Calculations on the transition state of the gas-phase ligand exchange MoCp2Cl2 + Al(CH3)3 → Mo(CH3)Cp2Cl + Al(CH3)2Cl (singlet path) with ωB97X-D3(BJ) (remark: spin-contaminated) yield a magnitude of the imaginary frequency of 40 cm-1, a total Hirshfeld charge on the first reactant's atoms of 0.47 e and a magnitude of the net spin population on the first reactant's atoms of 0.00.